First-principles data

The recoil ejection of Si from the surface of bare Si0.5Ge0.5(100), with buckled dimers (p(2×2)) (kick 25° from the outward normal at a random open azimuth to the Si atom, which has 3 Si-Ge bonds to the surface and lies 0.88 Å below the highest atom, 1.22 nm² cell at 0 K, one trajectory after a recoil of 6.818 eV) was studied in r2SCAN molecular dynamics, where its spin moment inside the atomic spheres of the silicon at 9.34 fs equals 0.00 μB, its spin moment inside the atomic spheres of the silicon at 18.02 fs equals 0.22 μB, its spin moment inside the atomic spheres of the silicon at 27.41 fs equals 0.07 μB, its spin moment inside the atomic spheres of the silicon at 37.96 fs equals 0.15 μB, its spin moment inside the atomic spheres of the silicon at 50.81 fs equals 0.37 μB and its spin moment inside the atomic spheres of the silicon at 69.84 fs equals 0.50 μB.